Computed values

B3LYP-D4/C-PCM with 12 explicit outer waters predicts that [Cd(C6H6O7)(H2O)3](aq) (octahedral, singlet, ligand bound by 1 alcohol OH and 2 carboxyl O, protonated at carboxyl O and coordinated alcohol O; ligand, in any protonation state: citrate) has a mean length of the Cd–O bonds to the ligand's carboxyl donors of 2.308 Å, a mean interatomic distance from Cd to the ligand's alcoholic OH of 2.383 Å, an average Cd–OH₂ bond length of 2.318 Å, a total number of HBs donated to the outer solvating waters of 7 and a nHB accepted from outer-shell waters of 6.